Computed values

According to HSE06, Al substituting for B neighboring O substituting for N in hexagonal boron nitride (at the measured lattice, charge 0, spin 1/2, about Cs symmetry, nucleus: B with 3 N at 1.47 to 1.51 Å, with the most spin) has a C_Q(¹¹B) of 1.72 MHz, an EFG asymmetry (V_xx − V_yy)/V_zz of 0.41, a site spin magnetisation (Voronoi-cell integration) of 0.289 electrons, an integrated s spin density inside the atomic PAW sphere of 0.010 electrons and a p-orbital spin population in the atom's PAW sphere of 0.115 electrons.